Simulation summary

[DFT-PBEsol] trigonal Al4As5In2P (P3m1, no. 156): hole mass (harmonic mean over directions) = 0.203 m_e, shear modulus (Hill average) = 34.07 GPa, Young's modulus (Hill average) = 87.54 GPa, elastic constant C11 = 116.8 GPa, elastic constant C12 = 47.67 GPa
[WC] cubic Ag3S4TlZr (P-43m, no. 215): hole mass (harmonic mean over directions) = 0.797 m_e